1. AuCsCl₄ (C2/c): r²SCAN+rVV10 root-mean-square displacement of Cs along one axis at 0 K 0.055 Å, root-mean-square displacement of Au along one axis at 0 K 0.042 Å, root-mean-square displacement of Cl along one axis at 0 K 0.069 Å
2. K2B6H6 (Fm-3m): r²SCAN root-mean-square displacement of K along one axis at 0 K 0.068 Å, root-mean-square displacement of B along one axis at 0 K 0.074 Å, root-mean-square displacement of H along one axis at 0 K 0.155 Å
3. NiAs₂O₆ (P3̄1m): r²SCAN+U root-mean-square displacement of Ni along one axis at 0 K 0.040 Å, root-mean-square displacement of As along one axis at 0 K 0.031 Å, root-mean-square displacement of O along one axis at 0 K 0.049 Å
4. MgRb₃H₅ (I4/mcm): r²SCAN root-mean-square displacement of Rb along one axis at 0 K 0.058 Å, root-mean-square displacement of Mg along one axis at 0 K 0.070 Å, root-mean-square displacement of H along one axis at 0 K 0.183 Å